Computed values

Q: What does rev-vdW-DF2 give for an ordered monolayer of the thiol C11H24S (R-SH → RS* + ½ H2, R = undecyl) on bare RuAl(110) (5.32 molecules per nm², 2 per cell) (remark: not checked against measurements; r2SCAN+rVV10's magnetism here may be an artefact)?
A: The reaction energy per molecule (from the uncoated surface and the gas, negative if favourable) is -2.84 eV, the reaction energy per area (from the uncoated surface and the gas, negative if favourable) is -15.1 eV/nm² and the work function of the uncoated surface is 4.94 eV.

Task: estimate the optB88-vdW on rev-vdW-DF2 geometries result for an ordered monolayer of the phosphonic acid C12H24F3O3P (R-PO(OH)2 → RPO3H* + H*, R = 12,12,12-trifluorododecyl, H* on a surface anion) on bare GaN(10-10) (4.06 molecules per nm², 2 per cell) (remark: not checked against measurements; protons moved, so the layer isn't quite the equation's product).
Answer: reaction energy per molecule (from the uncoated surface and the gas, negative if favourable) -5.79 eV